At the LDA level, the (110) surface of TiNbGa₂ [Pmmm] (9.1 Å film) shows an electronic density of states near the Fermi level (within about 0.2 eV) of 0.839 states/eV per atom.
At the PW91 level, the (11-20) surface of NbMoN₂ [P-6m2] (5.9 Å film) (remark: doubtful: it includes the strain energy of another functional's geometry) shows an E_surf of 1.82 J m-2.
At the PBE level, N substituting for O (site 3 of 4) in LiScBi2O7 [C2] (4.76% N) shows a cell parameter a of 7.288 Å, a cell parameter along the b axis of 7.954 Å, a c-axis length of 5.445 Å, a mean dopant–neighbour distance over the 2 closest atoms of 2.213 Å and an atomic volume change ΔΩ/Ω0 of 0.663 %.
According to PBE+D3(BJ), phosphorus at the tellurium position in In₄TeSe₂S [P3m1] (1 in 4) (remark: doubtful) has a net magnetic moment of the simulation cell (spin only) of 0.325 Bohr magnetons and a largest atomic spin magnetic moment of 0.024 Bohr magnetons.